Computed values

Task: estimate the vdW-DF-C09 result for a 2D sheet of ordered Sn₀.₅Si₀.₅STe₀.₇₅Se₀.₂₅.
Answer: near-Fermi-level density of states (DOS, window half-width ≈ 0.4 eV) 0.260 states/eV per atom

Q: What does GGA-PBE give for a neutral vacant C site (Va_{C}) (site 1 of 3) in orthorhombic ordered Hf₀.₇₅Zr₀.₂₅C (space group Pmmm, #47) (32-atom cell)?
A: The near-Fermi-level density of states (DOS, window half-width ≈ 0.4 eV) is 0.198 states/eV per atom.